Crystal; Symmetry; System; Theory; Remark; Result
CaF2; Fm-3m; interstitial Au, in the lowest form on its migration path; PBEsol; not checked against measurements; isotropic principal value of the elastic dipole (positive if it expands the crystal) (charge +1, Fermi level at the valence band top) 11.2 eV
zinc blende indium phosphide; #216; Pd substitutional on In (Pd_In), in its lowest form at each charge; DD-r2SCAN; the spin is unsure; isotropic principal value of the elastic dipole (positive if it expands the crystal) (charge 0) -5.3 eV